First-principles data

formula	space group	system	method	calculated smallest direct gap [eV]
C10H8BrN3O2	No. 11	+1% equibiaxial strain in (001)	HSE06+D3(BJ)	3.372